DFT results

| crystal | case | method | remark | ⟨q$_{Bader}$⟩ of μ_3-NH at the surface [e] |
|---|---|---|---|---|
| unsupported w-GaN(10-10) film (P6_3mc, 6 cation layers) | 2×1 cell, with 3 HF taken up on each face per 33 Å² cell | r²SCAN+rVV10 | not checked against measurements | -1.03 |